r2SCAN gives the (10-11) surface of SrTiO3 in R-3 (4.4 Å film) an E_vac − E_CBM of 1.04 eV. Measurements on SrTiO3 (Pm-3m) find an electron affinity of 3.9 eV.

SCAN predicts that BeHg5Te6 (010) in Cm, No. 8 (film 6.7 angstroms in thickness) has an E_vac − E_CBM of 4.07 eV.